First-principles data

amorphous SiO₂ surface with an OH density of 4.1 nm⁻², full inhibitor layer of (dimethylamino)trimethylsilane (bound by SiMe3(NMe2) + H* → SiC3H9* + C2H7N), grafting density 2.8 molecules/nm², 1.45 nm² simulation cell / r2SCAN+rVV10 (remark: one patch of a glass that a learned potential made; the slab has a lower form) / mean length of the Si-O bonds to the surface 1.67 Å / mean Bader charge of a molecule's largest adsorbed fragment 0.87 e / change in the cell's dipole moment from the uninhibited surface (positive if its positive end points outward) 0.55 e Å
amorphous Al₂O₃ surface with an OH density of 7.2 nm⁻², inhibitor layer of (tert-butyl)(dimethylamino)dimethylsilane (bound by SiMe2(tBu)(NMe2) + H* → SiC6H15* + C2H7N), grafting density 0.9 molecules/nm², 1.11 nm² simulation cell / r2SCAN+rVV10 (remark: one patch of a glass that a learned potential made; the slab has a lower form; this layer may not form) / mean length of the Si-O bonds to the surface 1.62 Å / mean Bader charge of a molecule's largest adsorbed fragment 0.83 e / change in the cell's dipole moment from the uninhibited surface (positive if its positive end points outward) -0.01 e Å
tungsten (110) surface with an ordered (2×1) oxygen adlayer in three-fold hollows at half-monolayer coverage, inhibitor layer of (dimethylamino)trimethylsilane (bound by SiMe3(NMe2) → SiC3H9* + C2H6N*), grafting density 0.6 molecules/nm², 1.70 nm² simulation cell / r2SCAN+rVV10 (remark: sensitive to the site) / mean length of the Si-O bonds to the surface 1.73 Å / mean Bader charge of a molecule's largest adsorbed fragment 0.85 e / change in the cell's dipole moment from the uninhibited surface (positive if its positive end points outward) 0.87 e Å